Simulation summary

Q: What does SevenNet-l3i5 (machine-learned potential) give for Sc2InAl2GaN6 (space group Pm, monoclinic)?
A: The VRH shear modulus G is 85.36 GPa, the Young's modulus (Voigt–Reuss–Hill average) is 224.3 GPa, the maximum zone-centre phonon frequency ω_max of the modelled cell is 683.0 1/cm, the ΔE_mix vs. Pm Sc2InGa3N6 and Pm Sc2InAl3N6 is 10.15 meV/atom, the ν (Hill average) is 0.314 and the longitudinal sound velocity v_l (polycrystalline) is 7.605 km/s.

Task: estimate the PET-OMAD-S (machine-learned potential) result for ScCuHfS4 (space group Imma, orthorhombic).
Answer: VRH shear modulus G 35.85 GPa, Young's modulus (Voigt–Reuss–Hill average) 94.34 GPa, ν (Hill average) 0.316, longitudinal sound velocity v_l (polycrystalline) 5.114 km/s, v_t (polycrystal) 2.654 km/s and Θ_D (elastic) 329.4 K

Q: What does SevenNet-l3i5+D3(BJ) (machine-learned potential) give for Al4NAs2Sb (space group I-4, tetragonal)?
A: The VRH shear modulus G is 31.42 GPa, the Young's modulus (Voigt–Reuss–Hill average) is 85.08 GPa, the elastic stiffness constant C11 is 122.7 GPa, the elastic stiffness constant C12 is 79.14 GPa, the elastic stiffness constant C13 is 85.85 GPa and the elastic stiffness constant C33 is 128.8 GPa.

Task: estimate the DFT-PBEsol result for ordered Cd0.25Hg0.375Zn0.375Se (space group P3m1, trigonal).
Answer: VRH shear modulus G 17.32 GPa, Young's modulus (Voigt–Reuss–Hill average) 46.97 GPa, elastic stiffness constant C11 74.74 GPa, elastic stiffness constant C12 43.41 GPa, elastic stiffness constant C13 38.96 GPa and elastic stiffness constant C33 100.1 GPa